## ZrNi8Zn3 (P3m1), neutral Zr-on-Ni antisite (site 2 of 4), 36-atom cell, from the pure elements
r2SCAN results
formation energy: -0.58 eV

## LiScI4 (No. 12)
r2SCAN+D3(BJ) results
lattice constant a: 15.43 Å
b-axis length: 4.159 Å
lattice parameter c: 7.222 Å

## CaMg2Cu4 (No. 139)
PBEsol results
N(E) within ~0.2 eV of EF: 0.341 states/eV per atom

## Ba5Sb4 (No. 64)
LDA results
calculated direct gap Eg,dir: 0.656 eV

## α-Mg2C3 (001), 7.4 Å thin film
MS-PBEl results
surface energy σ: 1.01 J/m2

## Ta5GaB2 (Fmmm), N substituting for B, 1 in 8
PBEsol results
N(E) within ~0.4 eV of EF: 0.427 states/eV per atom

## Sc2IrAg (No. 123), lead substitutional on silver (Pb_Ag), substituted fraction x = 1/8
SevenNet-0 (machine-learned potential) results
energy of substitution: 0.30 eV

## K3LaF6 (No. 12)
PBEsol results
remark: doubtful
directionally averaged hole effective mass (harmonic mean): 5.323 m₀

## ZrPtGe (No. 186), aluminum substitutional on germanium (Al_Ge), substituted fraction x = 1/12
r2SCAN results
lattice constant a: 4.294 Å
lattice parameter c: 6.758 Å
mean dopant-site bond length (CN = 10): 2.830 Å
atomic volume change ΔΩ/Ω0: 0.004 %

## NbW4S8Se2 (No. 8)
rVV10 results
N(E) within ~0.4 eV of EF: 0.273 states/eV per atom
isotropic shear modulus μ (Hill approximation): 35.61 GPa
Young's modulus E in the Hill approximation: 88.41 GPa
Voigt-Reuss-Hill Poisson ratio ν_VRH: 0.241

## Au2Zn3Sn2 (No. 194), neutral interstitial oxygen atom (O_i), supercell of 42 atoms
HSE06 results
N(E) within ~0.4 eV of EF: 0.267 states/eV per atom

## CsKSeF6 (No. 149), neutral selenium interstitial (Se_i), 27 atoms per supercell, pure elements as reference
PBEsol results
formation energy: 3.11 eV

## VNbO4 (001) (No. 13), 7.5 Å thin film
HSE06 results
calculated bandgap energy: 2.56 eV

## MgLa2 (Cmcm)
vdW-DF results
N(E) within ~0.2 eV of EF: 1.234 states/eV per atom

## AgBO2 (110) (No. 122), 14.8 Å thin film
r2SCAN results
mean nearest-neighbor separation: 1.688 Å
height difference between the highest and lowest nuclei in the film: 14.09 Å
shortest nearest-neighbor distance: 1.341 Å

## ScTa4Fe5 (101) (No. 123), 8.9 Å thin film
HSE06 results
calculated bandgap energy: 0.00 eV

## Mg5Au6Ga (No. 12)
HSE12s results
remark: doubtful
N(E) within ~0.4 eV of EF: 0.278 states/eV per atom

## Mg14YSc (No. 123), indium substitutional on magnesium (In_Mg) (next to 8 Mg), dopant: In, 3.57%
PBEsol results
N(E) within ~0.4 eV of EF: 0.536 states/eV per atom

## MgHgZn2S4 (No. 121), copper substitutional on mercury (Cu_Hg), substituted fraction x = 1/4
HSE06 results
calculated widest gap in the density of states around EF: 2.230 eV
calculated energy separation between the highest filled and lowest empty states: 0.000 eV
maximum local spin moment: 0.359 μB

## MgCdZn2Se4 (No. 156)
HSE06 results
lattice constant a: 4.147 Å
lattice parameter c: 13.64 Å

## AgSn4Se5 (110) (No. 87), 13.0 Å thin film
r2SCAN results
surface energy σ: 0.26 J/m2

## tialite (Al2TiO5), ruthenium substitutional on titanium (Ru_Ti), dopant: Ru, 25%
r2SCAN0 results
calculated widest gap in the density of states around EF: 3.279 eV
calculated energy separation between the highest filled and lowest empty states: 3.279 eV
M_tot per cell: 2 μB
maximum local spin moment: 1.312 μB

## Mg2AuZn3 (No. 69), neutral magnesium monovacancy (V_Mg) (next to 4 Au, 2 Mg and 8 Zn), 36 atoms per supercell, pure elements as reference
PBEsol results
remark: doubtful
formation energy: 1.50 eV

## RbTlCdSe2 (C2/m)
HSE06 results
calculated widest gap in the density of states around EF: 2.237 eV
calculated energy separation between the highest filled and lowest empty states: 2.237 eV